1. RbTlAl₂O₄ [Pmn2₁]: Boltzmann equation in r²SCAN share of the lattice thermal conductivity that is tunnelling between modes in r2SCAN at 300 K 33 %, ratio of the best direction's lattice thermal conductivity to the worst's at 300 K by the Boltzmann equation in r2SCAN 1.55, lattice thermal conductivity in its worst direction at 300 K by the Boltzmann equation in r2SCAN 1.73 W/(m K), mean width of the phonons, as a share of their frequency, in r2SCAN at 300 K 7.3 %, mean lattice thermal conductivity at 300 K by the Boltzmann equation in r2SCAN 2.09 W/(m K)